Computed values

Q: What does r2SCAN meta-GGA give for copper gallium sulfide (Cc) (remark: doubtful: two programs disagree under PBEsol)?
A: The average distance from each atom to its closest neighbor is 2.294 angstrom and the average nearest-neighbor distance at the 2-coordinate Cu site is 2.294 angstrom.

Task: estimate the QSGW result for Li₂SnN₂ (P-3m1).
Answer: calculated electronic band gap 3.8 eV